Computed values

Calculations on Zr3Ta3Si4 (Amm2) with LAK yield a computed energy gap of 0.0 eV. Calculations on Ba5N4 (Cmce) with SevenNet-0+D3(BJ) (machine-learned potential) (remark: doubtful: it relaxed to a cell whose proportions differ from the given one's by over 8%) yield an incompressibility of 30 GPa. With HISS, we obtain for Mn4Co8ZnIn3 (Pm-3m) ((110)-plane biaxial strain: +1%) a computed energy gap of 0.0 eV. Calculations on ScNbO4 (I41/amd) with SCAN yield an enthalpy of formation of -3.3 eV per atom. With MS1, we obtain for AuZn5 (P2_1/m) a computed energy gap of 0.0 eV. With N12, we obtain for BSiAsN4 (R3) (on the lattice of BSiPN4) a computed lowest direct band-gap energy E_dir of 4.964 eV. Calculations on ordered CdS0.5Se0.25Te0.25 (R3m) with r2SCAN meta-GGA yield a DOS within ~0.2 eV of E_F of 0.135 states/eV per atom. Calculations on LaCo12B6 (R-3m) with DFT (PBEsol) yield an incompressibility of 235 GPa. Calculations on MnFeCo2Pb2 (Pmc2_1) with DFT (PBEsol) yield a theoretical density of 11.72 g/cm³, an average nearest-neighbor distance of 2.499 Å, a cell parameter a of 4.345 Å, a cell length b of 7.720 Å, a unit-cell parameter c of 5.433 Å and a mean distance d_avg of the 9 nearest atoms from the Pb site of 2.743 Å. Calculations on BaSr2Ti3O9 (P4/mmm) ((100)-plane biaxial strain: +2%) with DFT (PBEsol) yield a lowest zone-centre optic mode frequency (negative when imaginary) of -218.4 cm⁻¹, a direction-averaged optical dielectric constant of 6.561 and an orientationally averaged refractive index in the long-wavelength limit of 2.561. With PBEsol+DMFT, we obtain for FePt3Pd3 (Cm) (on the lattice of FeCo3Pd3) a computed energy gap of 0.0 eV. With r2SCAN meta-GGA, we obtain for Yb4As2O (I4/mmm) an average electron effective mass of 0.21 mₑ. Calculations on MgCd2SSe2 (P3m1) with r2SCAN meta-GGA yield a directionally averaged hole effective mass (harmonic mean) of 0.581 mₑ. With PET-OMat-S (machine-learned potential), we obtain for ScRh (P4/mmm) a Hill shear modulus of 66.39 GPa, a Young's modulus E in the Hill approximation of 171.2 GPa, a Poisson's ratio ν_H in the Hill approximation of 0.289, an aggregate compressional wave velocity V_P of 5.546 km/s, a polycrystalline shear wave velocity of 3.022 km/s and a Debye temperature from elastic constants of 391.1 K. In experiments on ScRh (CsCl type, Pm-3m), the Debye temperature is 409 K (calorimetric, extrapolated to 0 K). With r²SCAN+D3(BJ)-ATM, we obtain for C6H6IP (P2_1/m) (at 1 GPa) an average electron effective mass of 1.15 mₑ. With r2SCAN meta-GGA, we obtain for ordered CdS0.2Se0.2Te0.6 (Cm) (+4.5% (001) biaxial strain, out-of-plane dimension fixed) (remark: doubtful: two programs disagree under PBEsol) an E_strain of 33.84 meV/atom. With HSE06 hybrid DFT, we obtain for FeCo3 (P6_3/mmc) an enthalpy of formation of -0.1 eV per atom. Calculations on SrNiSeO6 (P312) with revTPSS yield an average electron effective mass of 2.11 mₑ. Calculations on C5H3ClN2O2 (P1) (at 8 GPa) with r²SCAN+D4 yield a computed energy gap of 2.4 eV. Calculations on WSi (P4/nmm) with rVV10 yield a DOS within ~0.2 eV of E_F of 0.243 states/eV per atom and an average Fermi velocity of 4.727 10⁵ m/s. Calculations on SrPbSSe (R3m) (same cell size and shape as SrCaSSe) with HSE06 hybrid DFT yield a computed energy gap of 2.2 eV. Calculations on PdPtFe6 (P-6m2) with TM (remark: doubtful: it includes the strain energy of another functional's geometry) yield an enthalpy of formation of 0.1 eV per atom. With MACE-MPA-0 (machine-learned potential), we obtain for CoPt2Ni3GeSi5 (Pmm2) a Hill shear modulus of 58.13 GPa, a Young's modulus E in the Hill approximation of 157.1 GPa and a Poisson's ratio ν_H in the Hill approximation of 0.351. Calculations on Ba2SrFe3O9 (P-3m1) ([11-20], [1-100] shear strain component = +1.5%) with HSE06 hybrid DFT yield a magnetic moment per atom of 0.8 μB/atom.